{"formula": "3C-silicon carbide", "sg": "F-43m", "case": "Cd-for-C substitution", "xc": "r2SCAN with HSE06 band edges", "remark": "a lower state may be missing; an unsure finite-size correction", "zero-phonon line for hole capture in charge state +2 [eV]": 1.15, "Franck–Condon relaxation energy on hole trapping by the +2 charge state [eV]": 0.21, "mean phonon energy of the q → q + 1 hole-capture transition with q = +2 [meV]": 69, "classical barrier for nonradiative hole capture in charge state +2 [eV]": 1.03, "FWHM at 300 K of the luminescence from hole capture by a centre of charge +2 [eV]": 0.31}
{"formula": "hydroxylated m-ZrO₂(001) (7.5 bridging OH nm⁻²)", "case": "reaction O-HfCl3* + H2O → O-HfCl2(OH)* + HCl (co-reactant's ligand exchange; following O-H* + HfCl4 → O-HfCl3* + HCl; the grafted Hf is bonded to two O and one OH of the surface), 1.07 nm² slab cell", "xc": "ωB97M-V//r2SCAN+rVV10", "remark": "not checked against measurements; other bonds change too", "reaction energy from separated reactants to separated products [eV]": -0.06, "energy change from separated reactants to products still adsorbed on the surface [eV]": -0.55, "desorption energy of the gaseous product [eV]": 0.48}
{"formula": "0.25 ML O(hcp)/Ru(0001)-(2×2)", "case": "surface Ru atom (bonded to O and 9 Ru, and to C of the adsorbate; 1.1 Å below the adsorbate-free surface's top heavy atom) beside intact adsorbed COS, coverage = 0.99/nm2", "xc": "PBEsol ΔSCF on r2SCAN+rVV10 geometries", "remark": "its lab check passed, but had no case like this; partly dissociated, with a bond stretched by over 18%; at best metastable, as a reacted form is lower", "binding energy Eb of the ruthenium 3d5/2 level with respect to the Fermi energy after calibration to one experimental line [eV]": 280.05, "Ru 3d5/2 core-level shift with respect to the substrate line [eV]": 0.06}
{"formula": "reaction Co(EtCp)2* → Co(EtCp)* + (EtCp)* on Si-terminated CoSi2(111)", "xc": "harmonic transition-state theory on rev-vdW-DF2", "remark": "this method missed its lab check on barriers; the saddle is mainly another motion than the bond's breaking", "base-10 logarithm of the forward reaction rate constant in s⁻¹ at 200 °C": -7.8, "base-10 logarithm of the forward reaction rate constant in s⁻¹ at 300 °C": -4.0, "base-10 logarithm of the forward reaction rate constant in s⁻¹ at 400 °C": -1.4, "log10 of the backward rate constant in site⁻¹ s⁻¹ at 300 °C and unit coverages": -16.3, "reactive sticking coefficient at 300 °C (log10)": -8.2}
{"formula": "the aqueous cleavage of the Si-O bond of Si(OSiH3)2(OH)-OSiH3 (a cluster model of SiO2) by HF with H3O⁺", "case": "3 further explicit waters, etchant at 1 mol/L, its parts already together, associative path", "xc": "r2SCAN-D4/SMD//B3LYP-D4", "remark": "this method missed its lab check; in ωB97M-V/SMD it lies below a neighboring minimum, so is no barrier from that side", "ΔG(separated reactants → Si-O cleavage TS3) at 25 °C [kJ mol⁻¹]": 43.3}
{"formula": "hafnium tribromide", "sg": "P6₃/mcm", "xc": "rev-vdW-DF2", "remark": "has imaginary modes; open d shells are described poorly without a U", "phonon cutoff frequency ν_max, excluding LO–TO splitting [cm^-1]": 220, "zero-point energy [eV atom⁻¹]": 0.021, "S_vib at 298 K per mole of formula units [J/(mol K)]": 179.5}
{"formula": "gaseous Mo(N(SiH3)2)(OH)F4", "xc": "ωB97X-D3(BJ)", "μ [D]": 4.03}
{"formula": "H-terminated Si(100)-(2×1) (one H per dimer atom)", "case": "etch step (*Si)2(*SiH)SiH + HCl(g) → (*Si)2SiHCl + *SiH2 (HCl breaking the Si-Si dimer bond; doped with P; P in place of a subsurface Si, two bonds from the site), periodic slab with a lateral area of 1.18 nm²", "xc": "r2SCAN+rVV10", "remark": "a state is metallic, and so sensitive to the k-mesh; for very heavy doping, and the dopant's effect is uncertain by about 0.1 eV", "dipole change Δμ per cell along the outward surface normal (adsorbed-product state minus starting surface) [e Å]": -0.11}
{"formula": "α-quartz silica", "case": "complex of a Sn-for-Si substitution and a native O interstitial, charge +2, C1 symmetry, local vibrational mode: the only one, mainly a stretch of O-O", "xc": "RPBE at r2SCAN's lattice", "remark": "its lab check passed, but had no case like this", "harmonic wavenumber [cm^-1]": 1361}
{"formula": "polar orthorhombic (Pca21) Hf0.5Zr0.5O2 with Sm on 6.25% of the cation sites and compensating vacancies on 1.56% of the O sites", "case": "stress-free, one quasi-random Hf15Zr15Sm2O63 cell, single domain, axis 1 the long one and 3 along the polarization as counted from fluorite", "xc": "r2SCAN+rVV10", "remark": "not checked against measurements", "e33 [C/m²]": -1.57, "e31 [C/m²]": -1.44, "e32 [C/m²]": -1.70, "e15 [C/m²]": -0.22, "e24 [C/m²]": 0.65}
{"formula": "the gas-phase dissociative electron attachment e⁻ + GeF2Cl → GeFCl + F⁻", "xc": "r2SCAN-D4//ωB97X-D3(BJ)", "remark": "not checked against measurements", "thermodynamic threshold (T = 0 K) [eV]": -0.06}
{"formula": "hexagonal layered ZnO with the atomic layers fixed flat", "case": "epitaxially strained to the (0001) plane of the wurtzite phase at +3% biaxial strain", "xc": "r2SCAN+rVV10", "remark": "not checked against measurements", "lattice parameter a [Å]": 3.322, "lattice parameter c [Å]": 4.614}